DFT results

Li(Zn)-N(O) in ZnO (charge -1, spin 1/2, about C3v symmetry, nucleus: Zn with 4 O at 1.97 to 2.00 Å, 2.99 Å from the atom with the most spin) was studied in r2SCAN on HSE06 geometries, where its CQ(⁶⁷Zn) equals 5.66 MHz and its spin-up minus spin-down electron count in the atom's Voronoi cell equals 0.002 electrons.